When a (101) slab of ZrCo2Ni4 intermetallic (thickness ≈ 11 Å, indices referred to the ordered cell, Pd substituted for the outermost Ni) is calculated with r²SCAN, the net magnetic moment μ is 0.67 μB per atom. When a (010)-oriented surface of platinum nickel silicide (Pt6Ni5Si) (Cmmm) (d_slab = 17.3 Å) is calculated with r²SCAN, the specific surface energy is 2.25 J/m^2. We ran HSE06 on CsCl-type ruthenium monosilicide and found that its density of states within about 0.4 eV of the Fermi energy is 0.116 states/eV per atom. When an yttrium-on-strontium substitution in ordered Sr0.125Ca0.875 (Fm-3m) (1 of 4 replaced) is calculated with PBEsol, the density of states within about 0.4 eV of the Fermi energy is 1.268 states/eV per atom. We ran r²SCAN on a neutral Pd-on-Au antisite (site 2 of 2) in PdAu6Sn (P-6m2) (24-atom cell) and found that its density of states within about 0.4 eV of the Fermi energy is 0.335 states/eV per atom. When an aluminum-on-zinc substitution in copper zinc tin oxide (Cu2ZnSnO4) (Pmm2) (1 of 4 replaced) is calculated with HSE06+D3(BJ), the net spin magnetisation per cell is 3 μB and the maximum local spin moment is 0.717 μB. We ran optPBE-vdW on a neutral palladium-site vacancy (next to 1 Ge and 5 Si) in Pd3Ni3GeSi5 (P4mm) (pure-element reservoirs, 48-atom supercell) (remark: doubtful: it includes the strain energy of another functional's geometry) and found that its ΔE_f is 1.18 eV. When V substituting for Sn in a sheet of HfSnPtSe6 (1 in 4) is calculated with HISS (remark: doubtful: the cell isn't fully relaxed), the CBM depth below vacuum is 5.14 eV. We ran PET-OMat-S+D3(BJ) (machine-learned potential) on Bi3SbS2Se4 (Pm) and found that its E_form is -0.38 eV per atom. We ran PET-MAD-S 1.6 (machine-learned potential) on a hafnium-on-scandium substitution in Sc4RuIr3 intermetallic (I4/mmm) (1 of 16 replaced) and found that its substitution energy is -0.32 eV. We ran r²SCAN+rVV10 on a sulfur-on-arsenic substitution in strontium gold arsenide (SrAuAs) (P6_3/mmc) (1 of 8 replaced) and found that its substitution energy is 0.07 eV. We ran r²SCAN on a neutral boron-on-cobalt antisite defect in scandium cobalt boride (Sc2Co6B) (Fm-3m) (supercell size: 36 atoms) and found that its density of states within about 0.4 eV of the Fermi energy is 0.716 states/eV per atom, its spin polarization around the Fermi energy is -67.49 %, its net spin magnetisation per cell is 15.31 μB and its maximum local spin moment is 1.610 μB. We ran mBEEF on an arsenic-on-tin substitution in Nb6IrSn intermetallic (Pm-3) (1 of 4 replaced) (remark: doubtful: it includes the strain energy of another functional's geometry) and found that its substitution energy is -0.62 eV. We ran HSE06 on a neutral chlorine-site vacancy in Sr2HFCl2 (P-4m2) (supercell size: 24 atoms) and found that its calculated largest gap near E_F is 3.589 eV, its calculated energy gap between occupied and unoccupied states is 1.091 eV, its net spin magnetisation per cell is 1 μB and its maximum local spin moment is 0.017 μB. We ran HSE06 on a (101)-oriented surface of hafnium manganese boride (Hf2MnB2) (P4/mbm) (d_slab = 7.3 Å) (remark: doubtful) and found that its electron work function is 3.56 eV. When Hg2Zn6S5Se3 (R3m) is calculated with M06-HF, the calculated largest gap near E_F is 5.785 eV and the calculated energy gap between occupied and unoccupied states is 5.785 eV.